DFT results

amorphous HfO2 surface with an OH density of 6.7 nm⁻², reaction C4H11O3Si* + H* → Si(nBu)(OH)3 at a full inhibitor layer of butyltrihydroxysilane (bound by Si(nBu)(OH)3 + OH* → SiC4H11O3* + H2O; 4.2 per nm²), 1.19 nm² cell; r²SCAN+rVV10 (remark: one patch of a glass that a learned potential made; the reference surface relaxed to a lower form); Bader charge of the reacting Hf atom at the transition state 2.71 e; Bader charge of the reacting H atom at the transition state 0.67 e
methyl-terminated amorphous SiO2 with residual OH (2.8 Si-CH3 and 1.4 OH per nm²), a model of SiOCH, reaction O-H* + Ir(MeCp)(chd) → O-Ir(MeCp)(chd·H)* (Ir(MeCp)(chd) = (1,3-cyclohexadiene)(methylcyclopentadienyl)iridium) at a full inhibitor layer of (dimethylamino)trimethylsilane (bound by SiMe3(NMe2) + H* → SiC3H9* + C2H7N; 0.7 per nm²), 1.45 nm² cell; rev-vdW-DF2//r²SCAN+rVV10 (remark: not checked against measurements; one patch of a glass that a learned potential made; the slab may have a lower form); ETS relative to the separated reactants 1.34 eV; energy barrier with respect to the adsorbed state 1.96 eV; change in transition-state energy on inhibition, inhibited minus uninhibited, most favourable site on each surface 0.71 eV; ΔEr for forming the adsorbed products from the non-interacting reactants 0.11 eV